Computed values

DFT (PBEsol) predicts that ruthenium diffusing along a symmetric Σ3 (111)[1-10] tilt boundary in FCC iridium (remark: the same calculation in r2SCAN missed its lab check) has a migration barrier of the pair of substitutional Ru and a vacancy on Ir sites (along [1-10]) of 2.53 eV and a migration barrier of the pair of substitutional Ru and a vacancy on Ir sites (along [11-2]) of 2.53 eV.